First-principles data

HISS predicts that a Sc atom occupying an In lattice site in B2 InPd (site fraction 1/16) has a DOS within ~0.4 eV of E_F of 0.279 states/eV per atom.
WC predicts that the neutral H interstitial in AlAu4 (I4/m, #87) (25-site supercell, μ_Au at the Au-rich limit) (remark: doubtful: it includes the strain energy of another functional's geometry) has a ΔE_f of 0.7 eV.
GGA-PBEsol gives Ca5O6V (C2/m, #12) (remark: not the ground state) a calculated widest band gap in the vicinity of the Fermi level of 0.325 eV and a calculated energy gap between occupied and unoccupied states of 0.325 eV.
r²SCAN gives a Ge atom occupying a P lattice site in As4Ca3P2Sr3 (P-62m, #189) (site fraction 1/6) a lattice constant a of 7.993 Å, a c-axis length of 6.096 Å, an average distance from the impurity site to its closest neighbour of 2.456 Å and a relative change in volume per atom of 0.818 %.
MACE-MPA-0 (machine-learned potential) predicts that a neutral Mg vacancy defect (site 2 of 3) in Mg5Y3 (Cmmm, #65) (32-site supercell, μ_Y at the Y-rich limit) has a ΔE_f of 1.1 eV.
LDA predicts that the Pb4SSe4Sn (100) surface (I4/m, #87) (14.3 Å thick layer) has an electron affinity χ of 4.2 eV.
optPBE-vdW predicts that a neutral Pd-on-Cu antisite (next to 6 Cu and 8 Pd) in Pd6Cu5Ge (Immm) (24-atom cell) has a DOS within ~0.4 eV of E_F of 0.338 states/eV per atom.
GGA-PBEsol gives a C atom occupying a N lattice site (next to 2 Al, 1 In, 1 Sc and 2 Y) in AlInN4ScY (Cm, #8) (site fraction 1/16) a substitution energy E_sub of 3.8 eV.
GGA-PBEsol predicts that a neutral Hf vacancy defect in HfLaRh2 (P4/mmm, #123) (32-atom cell, μ_i = μ_i(pure element)) has a ΔE_f of 3.8 eV.
PET-OMAD-S (machine-learned potential) gives a S atom occupying a Sb lattice site (site 2 of 4) in Al7As4GaSb4 (R3m, #160) (site fraction 1/12) a substitution energy E_sub of -0.8 eV.
r2SCAN+rVV10 predicts that the (001) surface of RuAl12 (Im-3) (11.2 Å film) has a calculated electronic band gap of 0.0 eV.
GGA-PBEsol predicts that the Al5Co (10-10) surface (P-3m1, #164) (4.9 Å thick layer) (remark: doubtful) has a spin polarization P close to the Fermi level of -17.69 %.